Computed values

Calculations on AlNiIrZr (F4̄3m, no. 216) with rMS-RPBEl yield a density of states within about 0.4 eV of the Fermi energy of 0.654 states/eV per atom.